Compound	Space group	Case	Method	Calculated band gap [eV]	expt.
trigonal Ga$_{2}$InP$_{3}$	No. 156	-	HSE06@PBE	1.83	-
wurtzite magnesium telluride	-	[0001] axis strained uniaxially by +1.6%	GW (G0W0 from PBEsol)	3.43	unstrained MgTe (β, wurtzite, P63mc): band gap = 3.49 eV (direct)